Simulation summary

Calculations on germanium-site scandium (ScGe) in beta-MoGe$_2$ (space group No. 139) (1-in-18 replacement) with r2SCAN yield an a of 3.321 Å, a lattice parameter c of 8.312 Å, an avg. dopant–NN distance (10 neighbors) of 2.794 Å and a relative change in mean atomic volume of 1.566 %.
With PBEsol, we obtain for the (10-10) surface of BaSr$_2$Au$_6$ (space group No. 191) (thickness t = 14.2 Å) a surface formation energy of 0.84 J/m2.